DFT results

An In atom (bonded to 6 O; 3.09 Å from the defect) at interstitial H (charge -1; as H on metal; nearest metals Ga at 1.6 Å, Zn at 2.3 Å, Zn at 2.5 Å, In at 3.1 Å and Ga at 3.1 Å) in amorphous InGaZnO4 quenched at 270 K/ps was studied in LAK on r²SCAN geometries (remark: such values missed their lab check, which had only other elements; a learned potential made the glass; usually not the lowest form at this charge), where its ¹¹⁵In nuclear quadrupole coupling constant (C_Q) equals 359 MHz.